When NiO (No. 129) is calculated with rev-vdW-DF2, the heat of formation is -0.64 eV atom⁻¹. Experiment gives NiO (rock salt, Fm-3m) a formation enthalpy of -240 kJ/mol.
When Na₂GeWSe₆ (No. 146) is calculated with PET-OMat-S (machine-learned potential), the heat of formation is -0.45 eV atom⁻¹.
When PdNiSi₄ (No. 166) is calculated with DFT (PBEsol), the heat of formation is -0.35 eV atom⁻¹.
When KScHf₂O₆ (No. 38) is calculated with DFT (PBEsol), the heat of formation is -3.18 eV atom⁻¹.
When SiAl₇ (No. 123) is calculated with DFT (PBEsol), the heat of formation is 0.03 eV atom⁻¹.
When ZnCu₃O₄ (No. 107) is calculated with PBE+D3(BJ), the heat of formation is -0.51 eV atom⁻¹.
We ran TPSS on NaGeI₃ (No. 221) and found that its heat of formation is -0.67 eV atom⁻¹.
When Rb₃SbSe₄ (No. 121) is calculated with DFT (PBE), the heat of formation is -0.78 eV atom⁻¹.
When LaGe₂TaO₆ (No. 123) is calculated with DFT (PBEsol), the heat of formation is -1.52 eV atom⁻¹.
When Sc₂BN₃ (No. 139) is calculated with PET-MAD-S 1.6 (machine-learned potential), the heat of formation is -0.98 eV atom⁻¹.
We ran DFT-LDA on ZrMoN2 (P4/mmm) and found that its heat of formation is -1.33 eV atom⁻¹.
When Li₂ZnSnS₄ (No. 82) is calculated with vdW-DF-cx, the heat of formation is -1.08 eV atom⁻¹.
When ZrNb₄TaN₆ (No. 156) is calculated with DFT (PBE) (remark: doubtful: it includes the strain energy of another functional's geometry), the heat of formation is -1.10 eV atom⁻¹.
We ran DFT (PBEsol) on Sn₂Pb₂CGe₃ (No. 160) and found that its heat of formation is 0.53 eV atom⁻¹.
When SnGe₃Se₂Te₂ (No. 12) is calculated with DFT-LDA (remark: doubtful: it includes the strain energy of another functional's geometry), the heat of formation is -0.17 eV atom⁻¹.
We ran DFT-LDA on Sc4YInN6 (Pm) (remark: doubtful: it includes the strain energy of another functional's geometry) and found that its heat of formation is -2.10 eV atom⁻¹.
When In4PAs3 (P-43m) is calculated with PET-OMat-S (machine-learned potential), the heat of formation is -0.23 eV atom⁻¹.
When SnGeO2S2 (Cmmm) is calculated with MACE-MPA-0 (machine-learned potential), the heat of formation is -0.79 eV atom⁻¹.
When fluorite-type SrCl₂ (No. 225) (Pbcn starting configuration) is calculated with DFT (PBE) (remark: doubtful: it includes the strain energy of another functional's geometry), the heat of formation is -2.54 eV atom⁻¹. When SrCl2 (Fm-3m) is measured, the formation enthalpy is -828.4 kJ/mol (298 K).
When W3MoS6Se2 (P3m1) is calculated with PBE+D3(BJ), the heat of formation is -0.86 eV atom⁻¹.
We ran DFT (PBEsol) on orthorhombic tridymite (SiO2) (C2221) and found that its heat of formation is -2.88 eV atom⁻¹. When SiO2 (quartz, P3121) is measured, the formation enthalpy is -209.9 kcal/mol (298 K).
When WMoO₆ (No. 85) is calculated with vdW-DF-cx, the heat of formation is -2.13 eV atom⁻¹.
When VNbC2 (P-6m2) is calculated with DFT (PBE), the heat of formation is -0.13 eV atom⁻¹.
When Pd₃Ir₂NiSi₃ (No. 6) is calculated with SevenNet-l3i5 (machine-learned potential), the heat of formation is -0.62 eV atom⁻¹.
We ran DFT (PBE) on HfCrGa₄ (No. 47) and found that its heat of formation is -0.06 eV atom⁻¹.
We ran DFT (PBE) on Hf₂ZrNbO₈ (No. 115) and found that its heat of formation is -3.20 eV atom⁻¹.
When Hf₂ZrTiO₈ (No. 25) is calculated with DFT-LDA (remark: doubtful: it includes the strain energy of another functional's geometry), the heat of formation is -3.71 eV atom⁻¹.
When TiNbGe₂Si₂ (No. 5) is calculated with DFT (PBEsol) (remark: doubtful: it includes the strain energy of another functional's geometry), the heat of formation is -0.55 eV atom⁻¹.
We ran optB88-vdW on hexagonal TaB₂ (remark: doubtful: it includes the strain energy of another functional's geometry) and found that its heat of formation is -0.59 eV atom⁻¹. In the lab, it shows a formation enthalpy of -209.3 kJ/mol, or -0.7231 eV/atom (hexagonal).
We ran DFT (PBE) on HfPtSi (No. 216) and found that its heat of formation is -0.98 eV atom⁻¹.
We ran DFT (PBE) on LiCuCl₂ (No. 31) (remark: doubtful: it includes the strain energy of another functional's geometry) and found that its heat of formation is -1.13 eV atom⁻¹.
We ran MACE-MPA-0 (machine-learned potential) on Hg₃Zn₅S₈ (No. 156) and found that its heat of formation is -0.53 eV atom⁻¹.